Task: estimate the r2SCAN with spin–orbit coupling result for electrons in ZrGeTeSe3 in Cmc21 (remark: The undoped crystal's own electrons and holes change the coefficient by 10 μV/K or more up to 10¹⁸ per cm³ at 600 K and up to 10¹⁹ at 900 K, and the second set's often at heavier doping and lower temperature too. Those values hang on the gap, and on giving electrons and holes the same relaxation time. r2SCAN usually makes a gap too narrow. HSE06 gives these bands a gap of 0.86 eV).
Answer: S at carrier concentration 1e+18 cm⁻³ and T = 300 K -491 μV K⁻¹, S at carrier concentration 1e+19 cm⁻³ and T = 300 K -296 μV K⁻¹, S at carrier concentration 1e+20 cm⁻³ and T = 300 K -133 μV K⁻¹ and S at carrier concentration 1e+21 cm⁻³ and T = 300 K -31 μV K⁻¹

Task: estimate the r2SCAN with spin–orbit coupling result for n-type conduction in HgGa4As4S in R3m (remark: The undoped crystal's own electrons and holes change the coefficient by 10 μV/K or more up to 10¹⁸ per cm³ at 900 K, and the second set's often at heavier doping and lower temperature too. Those values hang on the gap, and on giving electrons and holes the same relaxation time. r2SCAN usually makes a gap too narrow. HSE06 gives these bands a gap of 1.01 eV).
Answer: S at carrier concentration 1e+18 cm⁻³ and T = 300 K -140 μV K⁻¹ and S at carrier concentration 1e+19 cm⁻³ and T = 300 K -44 μV K⁻¹

Q: What does HSE06 with spin–orbit coupling give for hole-type charge carriers in calcium oxalate (CaC2O4) in Pmna (remark: The holes are so heavy that they may hop rather than move in bands, which the calculation assumes)?
A: The S at carrier concentration 1e+18 cm⁻³ and T = 300 K is 746 μV K⁻¹, the S at carrier concentration 1e+19 cm⁻³ and T = 300 K is 548 μV K⁻¹, the S at carrier concentration 1e+20 cm⁻³ and T = 300 K is 350 μV K⁻¹ and the S at carrier concentration 1e+21 cm⁻³ and T = 300 K is 153 μV K⁻¹.

Q: What does HSE06 with spin–orbit coupling give for n-type conduction in AgRhS2 in P21/m?
A: The S at carrier concentration 1e+18 cm⁻³ and T = 300 K is -510 μV K⁻¹, the S at carrier concentration 1e+19 cm⁻³ and T = 300 K is -314 μV K⁻¹, the S at carrier concentration 1e+20 cm⁻³ and T = 300 K is -132 μV K⁻¹ and the S at carrier concentration 1e+21 cm⁻³ and T = 300 K is -38 μV K⁻¹.

Q: What does r2SCAN with spin–orbit coupling give for n-type conduction in apatite-type Sr10(PO4)6S?
A: The S at carrier concentration 1e+18 cm⁻³ and T = 300 K is -479 μV K⁻¹, the S at carrier concentration 1e+19 cm⁻³ and T = 300 K is -284 μV K⁻¹, the S at carrier concentration 1e+20 cm⁻³ and T = 300 K is -118 μV K⁻¹ and the S at carrier concentration 1e+21 cm⁻³ and T = 300 K is -29 μV K⁻¹.

Task: estimate the HSE06 with spin–orbit coupling result for hole-type charge carriers in Sr8PtSi2O14 in C2 (remark: The holes are so heavy that they may hop rather than move in bands, which the calculation assumes).
Answer: S at carrier concentration 1e+18 cm⁻³ and T = 300 K 731 μV K⁻¹, S at carrier concentration 1e+19 cm⁻³ and T = 300 K 532 μV K⁻¹, S at carrier concentration 1e+20 cm⁻³ and T = 300 K 333 μV K⁻¹ and S at carrier concentration 1e+21 cm⁻³ and T = 300 K 121 μV K⁻¹

Task: estimate the HSE06 with spin–orbit coupling result for hole-type charge carriers in C6H8Cl2N2O2Zn in Pc (remark: The holes are so heavy that they may hop rather than move in bands, which the calculation assumes).
Answer: S at carrier concentration 1e+18 cm⁻³ and T = 300 K 740 μV K⁻¹, S at carrier concentration 1e+19 cm⁻³ and T = 300 K 542 μV K⁻¹, S at carrier concentration 1e+20 cm⁻³ and T = 300 K 344 μV K⁻¹ and S at carrier concentration 1e+21 cm⁻³ and T = 300 K 147 μV K⁻¹

Q: What does r2SCAN with spin–orbit coupling give for holes in HfNb(PO4)3 in R3c (remark: The holes are so heavy that they may hop rather than move in bands, which the calculation assumes)?
A: The S at carrier concentration 1e+18 cm⁻³ and T = 300 K is 754 μV K⁻¹, the S at carrier concentration 1e+19 cm⁻³ and T = 300 K is 556 μV K⁻¹, the S at carrier concentration 1e+20 cm⁻³ and T = 300 K is 357 μV K⁻¹ and the S at carrier concentration 1e+21 cm⁻³ and T = 300 K is 159 μV K⁻¹.